{"formula": "otherwise chlorine-terminated Si(001)-2×1 surface", "case": "reaction GeH3SiH3(g) → GeH3* + SiH3* (dissociative adsorption) at the two atoms of one dimer (bare Si and bare Si), simulation cell of area 2.36 nm²", "xc": "transition-state theory on rev-vdW-DF2//r²SCAN+rVV10", "remark": "r2SCAN+rVV10 missed its lab check on barriers; a lower path may exist", "log10 of the number of barrier crossings per second per free site from the gas at 1 Torr and 400 °C": 0.6, "log10 of the number of barrier crossings per second per free site from the gas at 1 Torr and 600 °C": 0.9, "log10 of the number of barrier crossings per second per free site from the gas at 1 Torr and 800 °C": 1.2, "log10 of the number of barrier crossings per second per free site from the gas at 1 Torr and 1000 °C": 1.4, "base-10 log of the elementary-step rate constant, in s⁻¹, from the adsorbed initial state at 400 °C": 6.2, "base-10 log of the elementary-step rate constant, in s⁻¹, from the adsorbed initial state at 600 °C": 7.7}
{"formula": "α-cristobalite SiO2(101) with 4.9 single silanols per nm²", "case": "reaction O-Ni(acac)* + H2S → O-Ni(SH)* + Hacac (co-reactant's ligand exchange; following O-H* + Ni(acac)2 → O-Ni(acac)* + Hacac; the grafted Ni is bonded to one O and one OH of the surface), 1.63 nm² cell", "xc": "transition-state theory on ωB97M-V//r²SCAN+rVV10", "remark": "r2SCAN+rVV10 missed its lab check on barriers; the products lie above the transition state", "log10 of the number of barrier crossings per second per free site from the gas at 1 Torr, 100 °C": 0.5, "log10 of the number of barrier crossings per second per free site from the gas at 1 Torr, 200 °C": 0.8, "log10 of the number of barrier crossings per second per free site from the gas at 1 Torr, 300 °C": 1.0, "log10 of the number of barrier crossings per second per free site from the gas at 1 Torr, 400 °C": 1.2, "log10[k(100 °C)/s⁻¹], starting from the adsorbed state": 4.6, "log10[k(200 °C)/s⁻¹], starting from the adsorbed state": 6.3}
{"formula": "Ge(100)-(2×1), with one Br on each dimer atom", "case": "etch step (*Ge)2GeBr2 + HBr(g) → (*Ge)GeBr3 + *GeH (HBr breaking the Ge-Ge back bond; once the site has reacted with 1 HBr), 1.28 nm² cell", "xc": "transition-state theory on r²SCAN+rVV10", "remark": "this method missed its lab check on barriers; a higher saddle may lie on the way; includes the strain of a crowded layer", "decadic logarithm of the barrier-crossing frequency per vacant site in s⁻¹ from the gas at 1 Torr and 25 °C": -19.7, "decadic logarithm of the barrier-crossing frequency per vacant site in s⁻¹ from the gas at 1 Torr and 250 °C": -10.1, "decadic logarithm of the barrier-crossing frequency per vacant site in s⁻¹ from the gas at 1 Torr and 600 °C": -4.9, "log base 10 of the per-second reaction rate constant of the adsorbed species at 25 °C": -14.1, "log base 10 of the per-second reaction rate constant of the adsorbed species at 250 °C": -3.1}